Zr2Ti3Ge4 (P21/c), under biaxial strain of +2.4% in the (001) plane
functional: PET-OMat-S (machine-learned potential)
volume: 17.9 Å³/atom

Pb2SiS4 (Ama2)
functional: r2SCAN
formation energy: -0.74 eV/atom

CuGeAsSe (R3m)
functional: revTPSS
density of states within about 0.2 eV of the Fermi level: 0.158 states/eV per atom
mean Fermi velocity: 4.151 10⁵ m/s

CaMn2P2 (I4/mmm), under biaxial strain of -0.5% in the (001) plane
functional: PBEsol
calculated band gap: 0.00 eV

CO2 (P42/mnm)
functional: PBE0
calculated band gap: 2.60 eV

Cr7Ga3 (C2/m), +4.5% uniaxial deformation along [010]
functional: PBEsol
remark: doubtful
lattice constant a: 12.70 Å
lattice constant b: 4.189 Å
lattice constant c: 5.020 Å
density: 7.463 g/cm³
mean distance to the nearest neighbour: 2.435 Å
shortest distance from Cr to its first shell of neighbours: 2.365 Å

Re2Co3Zn (P-3m1)
functional: PBEsol
remark: doubtful: this method may have relaxed the cell to another structure than the given one
volume: 12.0 Å³/atom

WOBr4 (I4), -1.5% biaxial strain in the (001) plane
functional: r2SCAN+rVV10
volume: 25.5 Å³/atom

Li3ScAs2 (P-3m1)
functional: HSE12
calculated band gap: 0.48 eV

RuPtAgAl (F-43m)
functional: rVV10
mean Fermi velocity: 2.475 10⁵ m/s
spin polarisation near the Fermi level: -30.15 %
largest spin moment on one atom: 0.577 μB

MgAg2ZrSe4 (I-4), under biaxial strain of +3.6% in the (001) plane
functional: r2SCAN
hole mass (harmonic mean over directions): 1.106 m_e
energy relative to the unstrained cell: 6.681 meV/atom
mean in-plane stress, positive in tension: 1.079 GPa

PtCuAl2 (Imm2)
functional: MS-PBEl
formation energy: -0.55 eV/atom